DFT results

amorphous SiO2 with 4.1 OH per nm², surface O atom (bonded to Si, and to P of the adsorbate; 0.4 Å below the adsorbate-free surface's top heavy atom; one of 2 alike) beside the adsorbed product of the step O-H* + O-PCl2* → (O)2PCl* + HCl (earlier: PCl3 binds at O-H and loses Cl as HCl), coverage 0.69 per nm² by r²SCAN+rVV10 (remark: one small patch, and a learned potential made the glass; the surface is metastable, as it has a lower form; the product may have lower forms) => O-Si bond distance 1.65 Å, distance from surface O to the bonded P atom of the adsorbate 1.61 Å